Q: What does r2SCAN+rVV10 give for the reaction Si-H + H2S → Si-SH + H2 of one molecule with one Si-H bond in hydrogenated amorphous silicon carbonitride (SiCN:H) with 39% H (modelled as Si36N22C28H54) (at one 1.49 Å bond picked for a low transition state, with the attacked Si bonded to 1 H, 2 N and 1 C, and the leaving H to 1 Si, at the transition state) (remark: the glass is a bond-switching model; other bonds change too)?
A: The Bader charge on the attacked Si atom is 2.79 e, the Bader charge q(H) of the leaving atom is -0.01 e, the QTAIM charge of the molecule's S atom is -0.56 e and the Bader charge of the transferred hydrogen is -0.02 e.

Task: estimate the r2SCAN on r2SCAN+rVV10 geometries result for a C atom (bonded to 2 O and C) of intact adsorbed acetic acid on amorphous Al2O3 with 7.2 F per nm² (coverage 0.90 per nm²) (remark: one small patch, and a learned potential made the glass; the surface is metastable, as it has a lower form; less sure, as electrons probably drifted into a level that the hole pulls down).
Answer: final-state partial charge on C from Bader analysis, including the charge of the core hole 0.53 e and ΔN$_{Bader}$ of the adsorbate (core-hole state minus ground state, overestimates charge transfer) 0.30

Q: What does rev-vdW-DF2 give for a supported Ru_3 cluster on 1L SnS$_2$ (1T polytype) (unreacted adsorbed state) (remark: the same calculation in r2SCAN+rVV10 missed its lab check; a much lower form may have been missed; rests on an intact structure that is metastable against reacting with the surface; its magnetic state differs between methods; the flat form isn't level)?
A: The energy of the heaped or upright form less the flat-lying form is 0.67 eV.

Q: What does PBEsol (partly with r2SCAN force constants) + T-matrix and Boltzmann transport give for F$_{C}$ in 4H-carborundum (4H, C(h) site, q = +1, F off-center, no phonon–carrier scattering, orientational average) (remark: the same calculation in r2SCAN missed its lab check on dopants that give free carriers; the defect's scattering is probably a little low; rough, as it's largely extrapolated to long waves; from a small supercell, whose images affect the defect strongly; rough, as an atom is too loosely held to be harmonic)?
A: The 300 K lattice thermal conductivity at a defect density of 1E21 cm-3 is 48.8 W/(m K).

Q: What does r2SCAN give for an O atom (bonded to 1 In, 2 Ga and 1 Zn; to 2 Ga and 1 Zn without the defect; 2.57 Å from the defect) at an O vacancy holding two H (charge 0; as two H on metals; the missing O was bonded to 1 Ga and 3 Zn; nearest metals Zn at 1.7 Å, Zn at 1.9 Å, Zn at 1.9 Å, Ga at 2.4 Å and In at 3.5 Å) in a-InGaZnO (In:Ga:Zn = 1:2:1) (remark: such values missed their lab check; a learned potential made the glass; includes a lasting rearrangement of the glass)?
A: The electric quadrupole coupling constant C_Q of the O-17 nucleus is -3.26 MHz and the EFG asymmetry parameter η is 0.70.

Q: What does B3LYP-D4/C-PCM give for the sixth transition state in the aqueous cleavage of the Si-N bond of Si(NH2)3-N(SiH3)2 (a cluster model of silicon nitride) by HF with acetic acid (3 further explicit waters, etchant at 1 mol/L, its parts already together, associative path; at this point: Si-N breaks)?
A: The Si–N distance to the leaving group is 2.474 angstrom and the magnitude of the unstable-mode frequency is 102 cm-1.

Task: estimate the ωB97M-V without VV10//ωB97X-D3(BJ) result for gaseous SiH(OEt)2 (name: diethoxohydridosilicon) (remark: not checked against measurements).
Answer: orientationally averaged static electronic polarizability 13.6 Å3

Q: What does r2SCAN-D4//ωB97X-D3(BJ) give for the gas-phase ligand exchange Ga(C2H5)3 + AlH3 → GaH(C2H5)2 + AlH2(C2H5) (remark: not checked against measurements)?
A: The ΔH$_r$(T = 298 K) is -10.6 kJ mol⁻¹.

Task: estimate the PBEsol on r2SCAN geometries result for vanadium on the gold sublattice at the γ$_{us}$ configuration for (111) slip by 1/6[11$\bar{2}$] in gold (space group Fm$\bar{3}$m, cubic) (remark: not checked against measurements).
Answer: segregation energy at the site closest to the fault plane (negative = bound) 0.124 eV and ΔE$_{seg}$ (most favorable site near the fault, negative = segregation favored) 0.006 eV

Q: What does r2SCAN+rVV10 give for β-Si$_3$N$_4$(0001) with 6.0 F and 6.0 NH per nm² and adsorbed SiH$_4$ (0.67 intact molecules per nm²)?
A: The shortest non-bonded adsorbate H to surface H distance is 2.16 angstrom and the largest adsorption-induced change in Si-H bond length is 0.003 angstrom.

Task: estimate the r2SCAN result for an O atom (bonded to 4 In; 2.63 Å from the defect) at interstitial H (charge -1; as a hydroxyl; nearest metals In at 2.4 Å, In at 2.6 Å, In at 2.6 Å, In at 2.9 Å and In at 3.0 Å) in indium zinc oxide (amorphous, 5 In per 1 Zn) (remark: such values missed their lab check; a learned potential made the glass; it may ionize in a larger cell; metals trap two of the electrons, and in HSE06 such forms are almost never as stable as charge +1; includes a lasting rearrangement of the glass).
Answer: electric quadrupole coupling constant C_Q of the O-17 nucleus -2.58 MHz and EFG asymmetry parameter η 0.45

Task: estimate the ωB97X-D3(BJ) result for gaseous ZnMe(OH)⁺ (doublet, cation of: hydroxo(methyl)zinc).
Answer: Hirshfeld charge on Zn 0.81 e, net Hirshfeld charge on the Me ligand 0.35 e, OH group charge (Hirshfeld) -0.16 e, spin population (Hirshfeld) of the zinc atom 0.17, Hirshfeld spin population of the methyl group 0.70 and Hirshfeld N$_α$ − N$_β$ for the hydroxo ligand 0.13